DFT results

a single Rh adatom on bare GaN(10-10), unreacted with the surface by HSE06+D3(BJ)//r2SCAN+rVV10 (remark: the same calculation in r2SCAN+rVV10 missed its lab check) → E_b = E_slab + E_atom − E_slab+atom 2.84 eV
Ir adatom on W(110), before reaction with the surface by DFT (PBEsol) (remark: the same calculation in r2SCAN+rVV10 missed its lab check) → E_b = E_slab + E_atom − E_slab+atom 8.42 eV
Rh adatom on Pt(111), before reaction with the surface by r2SCAN+rVV10 (remark: this method missed its lab check; includes a change of the slab's own moment; the program warned about an electronic state) → E_b = E_slab + E_atom − E_slab+atom 4.17 eV
single Al adatom on hydroxylated α-Al2O3(0001), with 15.3 bridging OH per nm², before reaction with the surface by DFT (PBEsol) (remark: the same calculation in r2SCAN+rVV10 missed its lab check) → E_b = E_slab + E_atom − E_slab+atom 1.31 eV
Mo adatom on Co(0001), before reaction with the surface by r2SCAN+rVV10 (remark: this method missed its lab check) → E_b = E_slab + E_atom − E_slab+atom 3.39 eV
Ru/Ru(0001), single adatom, before reaction with the surface by DFT (PBEsol) (remark: the same calculation in r2SCAN+rVV10 missed its lab check) → E_b = E_slab + E_atom − E_slab+atom 6.24 eV
single Co adatom on monolayer WSe2, before reaction with the surface by rev-vdW-DF2 (remark: the same calculation in r2SCAN+rVV10 missed its lab check) → E_b = E_slab + E_atom − E_slab+atom 2.08 eV
Au adatom on Ta(110), before reaction with the surface by DFT (PBEsol) (remark: the same calculation in r2SCAN+rVV10 missed its lab check) → E_b = E_slab + E_atom − E_slab+atom 4.58 eV